Task: estimate the HSE06 result for a substitutional cadmium impurity at the aluminum site (Cd_{Al}) in tetragonal W₂MoAl [P4₂/mmc] (1 in 8).
Answer: substitution energy E_sub 2.6 eV

Task: estimate the r2SCAN+rVV10 result for a neutral ruthenium-site vacancy (V_{Ru}) (site 2 of 4) in monoclinic Ru₂Co₃Ni [Pm] (36-atom cell, from the pure elements) (remark: doubtful: it includes the strain energy of another functional's geometry).
Answer: E_form 1.9 eV